First-principles data

formula & space group & system & functional & remark & result \\
\hline
monoclinic HfO₂ & - & Nb_Hf–Al_Hf complex, charge -1, spin 1/2, about C1 symmetry, nucleus: O with 2 Hf at 2.04 to 2.11 Å and 1 Nb at 2.06 Å, 2.06 Å from the atom with the most spin & PBEsol on HSE06 geometries & - & ¹⁷O Fermi contact term 1.80 MHz; electron–nuclear dipolar coupling constant T for ¹⁷O (A∥ = A_iso + 2T) -2.68 MHz; ¹⁷O quadrupole coupling constant -1.29 MHz; atomic spin population (Voronoi partitioning) 0.028 electrons \\
alpha-Al2O3 & R-3c & Mg on Al's site next to Mg on Al's site, charge -1, spin 1/2, about C1 symmetry, nucleus: O with 4 Al at 1.85 to 1.99 Å, 2.62 Å from the atom with the most spin & r²SCAN on HSE06 geometries & in a test radical the isotropic part was over 25% off the all-electron value & ¹⁷O Fermi contact term -2.26 MHz; electron–nuclear dipolar coupling constant T for ¹⁷O (A∥ = A_iso + 2T) -5.00 MHz \\
monoclinic ZrO2 & P21/c & Si on Zr's site next to Ta on Zr's site, charge 0, spin 1/2, about C1 symmetry, nucleus: O with 3 Zr at 2.07 to 2.17 Å, 2.8 Å from the atom with the most spin & PBEsol on HSE06 geometries & this charge is never the stable one & ¹⁷O Fermi contact term -24.9 MHz; electron–nuclear dipolar coupling constant T for ¹⁷O (A∥ = A_iso + 2T) -2.41 MHz; ¹⁷O quadrupole coupling constant -1.00 MHz; atomic spin population (Voronoi partitioning) 0.034 electrons \\
rutile (TiO₂) & - & Mo_Ti, charge -1, spin 3/2, about D2h symmetry, nucleus: O with 2 Ti at 1.90 to 1.92 Å and 1 Mo at 2.06 Å, 2.06 Å from the atom with the most spin, mean of 4 alike & PBEsol on HSE06 geometries & - & ¹⁷O Fermi contact term 2.17 MHz; electron–nuclear dipolar coupling constant T for ¹⁷O (A∥ = A_iso + 2T) 1.15 MHz; ¹⁷O quadrupole coupling constant 1.35 MHz; atomic spin population (Voronoi partitioning) 0.062 electrons \\
ordered Hf₀.₅Zr₀.₅O₂ & Pc & Sr_Hf–Mg_Hf complex, polar orthorhombic phase, Hf and Zr in alternate (001) planes, charge -1, spin 1/2, about C1 symmetry, nucleus: O with 1 O at 1.33 Å, 1 Mg at 2.04 Å, 1 Sr at 2.42 Å and 1 Zr at 2.50 Å, 1.33 Å from the atom with the most spin & r²SCAN on HSE06 geometries & this charge is never the stable one; in a test radical the isotropic part was over 25% off the all-electron value & ¹⁷O Fermi contact term -59.9 MHz; electron–nuclear dipolar coupling constant T for ¹⁷O (A∥ = A_iso + 2T) -76.2 MHz \\
beta-Ga₂O₃ & C2/m & Oᵢ–Hf_Ga complex, charge 0, spin 1/2, on the Ga site with 6 O at a mean 2.00 Å, about C1 symmetry, nucleus: O with 3 Ga at 1.84 to 1.94 Å, 2.2 Å from the atom with the most spin & PBEsol on HSE06 geometries & this charge is never the stable one & ¹⁷O Fermi contact term -38.8 MHz; electron–nuclear dipolar coupling constant T for ¹⁷O (A∥ = A_iso + 2T) -26.4 MHz; ¹⁷O quadrupole coupling constant 3.99 MHz; atomic spin population (Voronoi partitioning) 0.158 electrons \\
MgO & Fm-3m & Li on Mg's site next to interstitial H, charge -1, spin 1/2, about C3v symmetry, nucleus: O with 6 Mg at 2.07 to 2.14 Å and 1 H at 2.28 Å, 2.28 Å from the atom with the most spin & r²SCAN on HSE06 geometries & this charge is never the stable one; in a test radical the isotropic part was over 25% off the all-electron value & ¹⁷O Fermi contact term -29.6 MHz; electron–nuclear dipolar coupling constant T for ¹⁷O (A∥ = A_iso + 2T) -6.09 MHz \\
zircon-type HfSiO₄ & - & Y_Hf–P_Si complex, charge +1, spin 1/2, about Cs symmetry, nucleus: O with 1 Si at 1.69 Å, 1 Hf at 2.25 Å and 1 Y at 2.48 Å, with the most spin & r²SCAN on HSE06 geometries & in a test radical the isotropic part was over 25% off the all-electron value & ¹⁷O Fermi contact term -50.9 MHz; electron–nuclear dipolar coupling constant T for ¹⁷O (A∥ = A_iso + 2T) -66.9 MHz \\